First-principles data

With PBEsol, we obtain for TiTa6CrP8 (space group Cmm2, orthorhombic) a volume of 15 Å³/atom.